Crystal  Symmetry  Case  Functional  Result
RbKC2O2  Cmcm  +3% uniaxial strain along [010]  r²SCAN  strain energy Es 3.478 meV/atom; applied uniaxial stress (σ > 0 for tension) 2.220 GPa
ZrNbNi12Sb2  I4/mmm  -  PET-OMat-S (machine-learned potential)  lowest zone-centre optic mode frequency (negative when imaginary) 93.59 cm^-1